Ga₂BPAs₂ (Imm2), (001) plane strained biaxially by +3% by DFT-r2SCAN => hole eff. mass (directional harmonic avg.) 0.178 m_0, E_strained − E_unstrained 17.02 meV atom⁻¹, mean biaxial stress (tension positive) 4.687 GPa
MoCrC₂ (P-6m2) by MACE-MPA-0 (machine-learned potential) => bulk modulus B 328 GPa
C8H12Cl4N4O2V2 (P-1), at 1 GPa by r2SCAN+D3(BJ) => net spin moment 0.06 μB per atom
Cl (Cmce), under 3 GPa pressure by HLE16 => computed bandgap 2.95 eV
C₁₈H₁₂F₄ (P-1), under uniaxial strain of +2% in the [010] direction by r2SCAN+D3(BJ) (remark: doubtful) => m_e* 1.32 m_0
Pd₈Hf (I4/mmm) by MS-B86bl => density of states N(E) averaged over approximately E_F ± 0.2 eV 0.934 states/eV per atom
Al₄AgNi₂ (R-3m) by EAM (force field) (remark: without LO-TO splitting) => ω_max(Γ) 261 1/cm
MnGe₄S₅ (I4), spin-polarized, FM by CAM-B3LYP => computed bandgap 2.58 eV
CdK₂Cl₂Br₂ (I4/mmm) by PET-OMat-S (machine-learned potential) => shear modulus (VRH average) 7.03 GPa, Young's modulus (Voigt–Reuss–Hill average) 18.65 GPa, C11 34.68 GPa, C12 8.44 GPa, C13 11.51 GPa, C33 29.66 GPa
In₉Cu₃SrBa₂ (Fmm2) by PET-MAD-S 1.6 (machine-learned potential) => bulk modulus B 51 GPa
GaCr₂N (R3m), ISPIN = 1 by AM05 (remark: doubtful: it includes the strain energy of another functional's geometry) => total energy with respect to the ferromagnetically initialized calculation 0.08 meV per Cr atom
Ga₂B₂As₃Sb (P3m1), biaxially strained by +2% in the (10-10) plane, cell otherwise fixed by DFT-HSE06 => density of states N(E) averaged over approximately E_F ± 0.2 eV 0.135 states/eV per atom, E_strained − E_unstrained 9.075 meV atom⁻¹, mean biaxial stress (tension positive) 3.862 GPa
NiPd₂Fe₈Mn (Pmm2), under uniaxial strain of +1.2% in the [001] direction by DFT-PBEsol (remark: doubtful) => atomic volume 11.7 A^3/atom
NiPt₂CoFe₆ (P4mm) by SevenNet-l3i5 (machine-learned potential) (remark: without LO-TO splitting) => ω_max(Γ) 323 1/cm
CaSn2S3 (P-3m1), at 1.5 GPa by DFT-HSE06 => atomic volume 23.9 A^3/atom
Pd6AuCu (P4/mmm), +2.4% uniaxial strain along [001], other dimensions held by DFT-r2SCAN => average nearest-neighbor distance 2.738 angstrom, smallest first-neighbour distance of copper 2.731 angstrom, longest Cu bond length in the first coordination shell 2.761 angstrom